With RPA@r²SCAN, we obtain for Ca1 Pd2 Y1 in P4/mmm a formation enthalpy of -0.78 eV/atom.